Calculated properties

HSE06 gives V5O6 (space group Cm) a magnetic moment of 0.1 μB/atom.

r2SCAN gives BiCo₂Fe₂Ga (space group #174) a magnetic moment of 1.4 μB/atom.